Simulation summary

With PBEsol, we obtain for CaMnSb2 [P4/nmm] (-1.5% biaxial strain in the (001) plane) a largest spin moment on one atom of 3.409 μB, an energy relative to the unstrained cell of 4.092 meV/atom and a mean in-plane stress, positive in tension of -1.847 GPa.
With HSE06, we obtain for CdCoF5 [Immm] (opposite spins on successive (001) layers) a largest spin moment on one atom of 3.338 μB and an energy relative to the ferromagnetic start of -2.77 meV per Co atom.